{"formula": "amorphous-phase LaAlO3", "case": "reaction Al-O + NH3 → Al-NH2 + H-O of one molecule with one Al-O bond, at one 1.78 Å bond picked for a low transition state, with the attacked Al bonded to 4 O, and the leaving O to 2 Al and 2 La at angles of 99°, 109° and 136° to the bond", "xc": "rev-vdW-DF2 on r²SCAN+rVV10 geometries", "remark": "the same calculation in r2SCAN+rVV10 missed its lab check on reaction energies; a learned potential made the glass; other bonds change too; the search is unsure in glasses with a metal; includes a lasting rearrangement of the glass", "ΔE_rxn (vs. free molecule + empty glass, negative = favourable) [eV]": 0.48}
{"formula": "amorphous-phase Ta3N5", "case": "reaction Ta-N + NH3 → Ta-NH2 + H-N of one molecule with one Ta-N bond, at one 2.08 Å bond picked as typical, with the attacked Ta bonded to 6 N, and the leaving N to 4 Ta at angles of 99°, 103° and 110° to the bond, in the product", "xc": "r²SCAN+rVV10", "remark": "a learned potential made the glass; other bonds change too; the molecule splits at another bond first; the attacked bond doesn't fully break; the search may have missed a lower form", "Ta···N separation of the attacked centre and the leaving atom [Å]": 2.17, "Ta(attacked)–N(molecule) distance [Å]": 2.19, "separation between the incoming molecule's N and the transferred H [Å]": 2.42, "distance between the leaving N and the transferred H [Å]": 1.03}
{"formula": "amorphous indium gallium oxide with an atomic In:Ga ratio of 1:2", "case": "O atom (bonded to 1 In and 3 Ga; 2.59 Å from the defect) at interstitial H (charge -1; as H on metal; nearest metals Ga at 1.5 Å, Ga at 1.9 Å, Ga at 2.8 Å, In at 3.0 Å and Ga at 3.1 Å)", "xc": "DFT (r2SCAN)", "remark": "not checked against measurements; a learned potential made the glass; usually not the lowest form at this charge; without the cell's charged background, about 0.2 eV higher per unit of positive charge; with the core hole its sign may differ", "initial-state chemical shift of the O 1s binding energy from its mean in the defect-free film [eV]": 0.72, "initial-state O 1s core-level binding energy shift relative to the same atom in the defect-free structure [eV]": 0.01}
{"formula": "a single W adatom on one layer of pseudomorphic Ru on Mo(110)", "xc": "r²SCAN+rVV10", "remark": "not checked against measurements; probably depends on the cell's size; the added element's arrangement is assumed", "hopping barrier along the easiest diffusion direction [eV]": 0.695, "exchange-mechanism migration barrier of the adatom at the surface [eV]": 0.387}
{"formula": "corundum (Al2O3)", "case": "Zn–Zn defect pair (Zn_Al–Zn_Al), in its lowest form at each charge", "xc": "DD-r²SCAN", "remark": "the supercell may bias an open shell's anisotropy; not checked against measurements", "dΔE_f/dε for (001) in-plane biaxial strain (positive in tension), q = -1, ε_F = 0 at the VBM [meV/%]": -411, "dE_f/dε for uniaxial stress ∥ [100] (ε > 0 in tension, q = -1, E_F = E_VBM, min. over orientations) [meV/%]": -165, "strain coefficient of the formation energy (tension positive) for uniaxial loading along [100] with free lateral relaxation, most positive over orientations, charge -1, Fermi level at E_V [meV/%]": -130}
{"formula": "surface dissociation step CHCHCHC* + * → CCHCHC* + H* on Al/Ru-terminated RuAl(110)", "xc": "rev-vdW-DF2", "remark": "this method missed its lab check", "activation barrier relative to the adsorbed reactant [eV]": 0.19}
{"formula": "CoCp(CO)2 adsorbed on W(110), with half a layer of O in threefold hollows (2×1)", "case": "coverage 0.88 per nm², intact", "xc": "rev-vdW-DF2", "remark": "not checked against measurements; at best metastable, as a reacted form is lower in r2SCAN+rVV10", "adsorbate binding energy E_b (more negative = stronger binding) [eV]": -1.69}
{"formula": "solid Ga2(C7H10F6NO2)2(Me)4 (C7H10F6NO2 has SMILES COCCNCC([O-])(C(F)(F)F)C(F)(F)F)", "case": "molecular crystal, space group P21/c, 2 formula units per primitive cell, hypothetical packing copied from the In analogue", "xc": "rev-vdW-DF2", "remark": "the molecule's bonds changed as the crystal relaxed, so its structure may be wrong", "lowest Γ-point optical phonon wavenumber [cm^-1]": 20}
{"formula": "pristine p(2×2)-reconstructed Ge(100) with buckled dimers", "case": "Cl atom (bonded to Ta; Cl-Ta 2.26 Å) of intact adsorbed TaCl5, coverage 0.78 per nm²", "xc": "PBEsol ΔSCF on r²SCAN+rVV10 geometries", "remark": "not checked against measurements; less sure, as electrons probably drifted into a level that the hole pulls down", "Cl 2p3/2 BE shift from the 5-atom average of Cl bonded to Ta in gas-phase TaCl5 [eV]": -1.73}
{"formula": "NO/Rh(100) adsorption system", "xc": "rev-vdW-DF2", "remark": "this method missed its lab check", "adsorption energy ΔE_ads (exothermic negative) [eV]": -2.74, "formation energy E_f with respect to gaseous NH3, H2O and H2 [eV]": 1.47}
{"formula": "amorphous indium gallium zinc oxide with an atomic ratio of In:Ga:Zn = 2:3:1", "case": "metal with the most spin at an O vacancy (charge +1)", "xc": "LAK on r²SCAN geometries", "remark": "not checked against measurements; a learned potential made the glass; the isotropic part lacks core polarization; such forms are almost never the stable ones; some sites may ionize in a larger cell", "mean ⁶⁹Ga Fermi-contact hyperfine coupling across 18 sites where that is Ga [MHz]": 1906, "lowest isotropic ⁶⁹Ga hyperfine coupling constant among 18 sites where that is Ga [MHz]": 815}
{"formula": "amorphous-phase Y2O3", "case": "one He atom, at one cell's lowest site, centred 2.43 Å from the nearest atom of the undisturbed glass, closest contact He to Y 2.46 Å, at rest", "xc": "r²SCAN+rVV10", "remark": "a learned potential made the glass", "ω_harm of the guest (highest mode, fixed host) [cm^-1]": 360, "2nd highest harmonic frequency from the guest-only partial Hessian [cm^-1]": 230, "3rd highest harmonic frequency of the guest (host atoms fixed) [cm^-1]": 200}
{"formula": "Ga2O3 with an amorphous structure", "case": "Ga atom (bonded to 6 O; to 5 O without the defect; 2.52 Å from the defect) at interstitial H (charge -1; as a hydroxyl; nearest metals Ga at 2.3 Å, Ga at 2.5 Å, Ga at 2.7 Å, Ga at 2.8 Å and Ga at 3.0 Å)", "xc": "HSE06 on r²SCAN geometries", "remark": "such values missed their lab check; a learned potential made the glass; metals trap two of the electrons; includes a lasting rearrangement of the glass; the sign means little, as η is near 1", "⁷¹Ga QCC (C_Q) [MHz]": 17.3}
{"formula": "W(001)/o-Hf0.5Zr0.5O2/W(001) capacitor with an excess of 6.0 O/nm²", "case": "Zr atom (bonded to 7 O at 2.04 to 2.49 Å; 2.9 Å from the defect's centre; 2.4 Å into the orthorhombic Hf0.5Zr0.5O2 from the electrode's outer plane that the polarization points towards) at a W vacancy (in the electrode's outer plane that the polarization points towards) in a stack", "xc": "DFT (r2SCAN)", "remark": "one small model of the interface; the stack has a lower, rebuilt form; includes a wider rearrangement of the stack; atoms move off their sites", "net atomic charge of Zr from Bader analysis of the ground state [e]": 2.66, "screening charge (electrons gained) on the core-hole atom in bands within roughly 1 eV of E_F": 0.92}
{"formula": "PtSe2-supported ZrSSe layer (Se-Zr-S bottom to top) in AbC BcA registry", "case": "sites lettered from the bottom, anions in capitals, strained to a common lattice", "xc": "optB86b-vdW", "remark": "not checked against measurements", "valence band maximum with respect to the top-surface vacuum level [eV]": -5.743, "conduction band minimum relative to the top vacuum level [eV]": -5.308}
{"formula": "monoclinic HfO2", "case": "Rh on the Hf site (Rh_Hf), charge +2, spin 3/2, about C1 symmetry, nucleus: O with 1 Rh at 1.85 Å and 2 Hf at 2.25 to 2.45 Å, 1.85 Å from the atom with the most spin", "xc": "r²SCAN on HSE06 geometries", "remark": "a lower, rearranged state exists", "eQV_zz/h at the ¹⁷O nucleus [MHz]": -3.68, "Voronoi spin population of the atom [electrons]": 0.467}